Calculated properties

Si8C2SnGe5 in Fmm2
functional: HSE06 hybrid DFT
remark: doubtful: it includes the strain energy of another functional's geometry
mixing energy relative to Si4CGe3 and Si4CSn3 in the P-4m2 structure: 16.28 meV/atom